Within r2SCAN on HSE06 geometries, the (Zr(Hf)–N(O)) defect complex in monoclinic hafnium dioxide (charge 0, spin 1/2, on the O site with 3 Hf at a mean 2.08 Å, about C1 symmetry, nucleus: Hf with 6 O at 2.04 to 2.23 Å and 1 N at 2.10 Å, 2.1 Å from the atom with the most spin) (remark: this charge is never the stable one; the isotropic part lacks core polarization) is found to have an isotropic ¹⁷⁷Hf hyperfine coupling a of -27.1 MHz and an axial ¹⁷⁷Hf hyperfine coupling b (A∥ = a + 2b) of -0.91 MHz.